Simulation summary

the reaction CH3OH* → CH3O* + H* on W(110) | harmonic transition-state theory on rev-vdW-DF2 (remark: this method missed its lab check on barriers) | log10 of the forward rate constant in s⁻¹ (200 °C): 10.9 | log10 of the forward rate constant in s⁻¹ (300 °C): 11.2 | log10 of the forward rate constant in s⁻¹ (400 °C): 11.4 | log10 of the backward rate constant in s⁻¹ (300 °C, per site at unit coverages): -1.9 | log10 of the reaction probability per collision from the gas (300 °C): 0.0
adsorbed IrCl(CO)3 on Al/Ir-terminated IrAl(110) | detailed balance with unit sticking on rev-vdW-DF2 (remark: this method missed its lab check on binding energies; some starts fell apart, so it may be short-lived) | log10 of the desorption rate constant in s⁻¹ (200 °C): -13.2 | log10 of the desorption rate constant in s⁻¹ (300 °C): -7.6 | log10 of the desorption rate constant in s⁻¹ (400 °C): -3.7
methylated a-SiO2 (SiOCH model) with 2.8 Si-CH3 and 1.4 OH per nm², reaction Ru(chd)(CO)3 → Ru(chd)(CO)2* + CO (Ru(chd)(CO)3 = tricarbonyl(1,3-cyclohexadiene)ruthenium), 1.45 nm² supercell, gas pressure 10 Pa | transition-state theory on rev-vdW-DF2//r2SCAN+rVV10 (remark: this method missed its lab check on sticking probabilities; one patch of a glass that a learned potential made; the slab may have a lower form; with estimated vibrations) | log10 of the net rate per site in s⁻¹, ignoring competing reactions (150 °C): -13.5 | log10 of the net rate per site in s⁻¹, ignoring competing reactions (250 °C): -11.2 | log10 of the net rate per site in s⁻¹, ignoring competing reactions (350 °C): -9.6 | log10 of the net rate per site in s⁻¹, ignoring competing reactions (450 °C): -8.4
perovskite compound SrTiO3, (110) film at -3% biaxial strain, space group Imm2, pseudocubic axes a ≤ b | PBEsol (remark: not checked against measurements) | lattice constant a: 3.877 Å | lattice constant b: 3.877 Å | lattice constant c: 3.776 Å | volume per formula unit: 56.68 Å³ | mean bond angle at the anions that join octahedra: 167.4 degrees | largest deviation of a cell angle from 90°: 2.9 degrees
rhombohedral indium gallium zinc oxide (ZnInGaO4) [No. 160], substitutional vanadium on the In site, modeled as ordered, 1 x 10^20 defects per cm^3 of charge +2, ignoring phonon scattering by free carriers, mean over all directions | r2SCAN + T-matrix and Boltzmann transport (remark: this method missed its lab check on dopants that give free carriers; the change in the bonds probably reaches beyond the atoms calculated; the real, disordered material conducts heat much less well) | lattice thermal conductivity at 300 K (with only the defect's mass change): 23.6 W/(m K)
ZnO(10-10) (wurtzite, P6_3mc, bare surface), reaction Zn(acac)2* + 2 H* (on O) → Zn vacancy holding 2 H + Zn(acac)2(g) at a top Zn atom (originally bonded to 3 O), cell area 1.34 nm² | r2SCAN+rVV10 (remark: not checked against measurements; a state may be metastable; crowded by its periodic images) | desorption energy of the etch product: 3.21 eV
gaseous Sn(CH2Ph)Cl3, name: (benzyl)trichlorotin | PBE0-D3(BJ)//ωB97X-D3(BJ) (remark: not checked against measurements) | vertical ionization energy: 8.83 eV | adiabatic ionization energy: 8.49 eV | vertical electron affinity: 0.63 eV | adiabatic electron affinity: 1.95 eV | anion vertical detachment energy: 3.34 eV
clean TiN(100), reaction Ru(EtCp)2 → C14H17Ru* + H* (by C-H scission, on the surface's metal atoms; Ru(EtCp)2 = bis(ethylcyclopentadienyl)ruthenium) at a full inhibitor layer of bis(dimethylamino)dimethylsilane (bound by SiMe2(NMe2)2 → SiC4H12N* + C2H6N*; 1.1 per nm²), less one molecule per cell,, supercell area of 1.78 nm² | r2SCAN+rVV10 (remark: not checked against measurements; from a constrained structure, not a true saddle) | transition-state energy (relative to the separated reactants): 0.21 eV | activation barrier (from the adsorbed state): 1.35 eV | shift of the transition-state energy by the inhibitor (inhibited less uninhibited surface, each at its best site): -0.11 eV
cubic Au-Ti-Al compound Au2TiAl [No. 225], J ⟂ [10-1] within the (111) surface plane, single crystal, Fuchs-Sondheimer-type diffuse surfaces with p = 0 | RPBE + a Boltzmann size-effect model (remark: not checked against measurements; its bulk resistivity comes from a calculation that missed its lab check; the lattice has imaginary phonons at 295 K in one or more functionals) | thin-film resistivity at 295 K (5 nm thick): 65.7 μΩ cm | thin-film resistivity at 295 K (10 nm thick): 58.0 μΩ cm | thin-film resistivity at 295 K (20 nm thick): 54.6 μΩ cm
a free-standing (011) film of 6 cation layers cut from polar orthorhombic (Pca21) Hf0.5Zr0.5O2, polar axis c, Hf and Zr in alternate planes, bare | one-shot HSE06 on r2SCAN+rVV10 orbitals and geometries (remark: not checked against measurements; it may have no barrier to the lower form; only metastable; the k-mesh can miss a band edge) | electron affinity (from the bulk band edge, polarization's positive face): 1.50 eV | electron affinity (from the bulk band edge, polarization's negative face): 2.19 eV
interstitial H near the HfO2/Si(001) interface, 7.9 Å into the Si from interface 2, the lower (001) face of Si against HfO2, bonded to 2 Si at charge +1, bonded to 1 Si at charge -1 | r2SCAN (remark: one site in one model; a metastable level in HSE06; its depth differs with its charge; the same calculation in HSE06 missed its lab check) | transition level above valence band of Si (+1/0): 0.57 eV
α-AlF3 [R-3c], Cl on F's site | DD-RSH-CAM | zero phonon line (electron capture at charge +1): 10.18 eV | relaxation energy (electron capture at charge +1): 1.80 eV | mean phonon energy (electron capture at charge +1): 65 meV | lower bound on the Huang Rhys factor (electron capture at charge +1): 27.8 | classical barrier to nonradiative capture (electron capture at charge +1): 9.77 eV | emission peak if radiative (electron capture at charge +1): 8.38 eV